Calculated properties

ordered Cd$_{0.5}$Hg$_{0.5}$S$_{0.5}$Te$_{0.5}$(11$\bar{2}$0) slab (P3m1), 8.9 Å film
functional: PBEsol+D3(BJ)
remark: doubtful: it includes the strain energy of another functional's geometry
surface formation energy: 0.34 J/m^2

ordered Sc$_{0.5}$Al$_{0.5}$N (P3m1), neutral nitrogen vacancy (next to 1 Al and 3 Sc), 36-atom cell
functional: DFT (PBEsol)
average outward breathing displacement of the defect's nearest neighbours: -0.066 angstrom
largest displacement magnitude among host-lattice atoms: 0.092 angstrom

Cd$_{2}$HfGeO$_{6}$ (R3)
functional: MACE-MPA-0+D3(BJ) (machine-learned potential)
V/N: 11.6 Å³/atom

Co$_{3}$Cu(100) slab (I4/mmm), 7.0 Å film
functional: DFT (PBEsol)
electronic DOS in a window of about ±0.2 eV centered on the Fermi energy: 1.184 states/eV per atom
spin polarisation in the vicinity of the Fermi level: -75.63 %
largest atomic spin magnetic moment: 1.783 Bohr magnetons